First-principles data

Compound, Case, Functional, Computed largest gap near EF [eV], Computed E_LUMO − E_HOMO [eV]
Al4TeSeS2, sheet, PBEsol, 1.298, 1.298